First-principles data

| crystal | symmetry | system | theory | result |
|---|---|---|---|---|
| WMoS3Se | - | two-dimensional crystal | N12 | calculated energy gap 1.70 eV |
| BaLa2ZnS5 | I4/mcm | - | revM06 | calculated widest band gap in the vicinity of the Fermi level 3.746 eV; calculated gap between the highest occupied and lowest unoccupied levels 3.746 eV |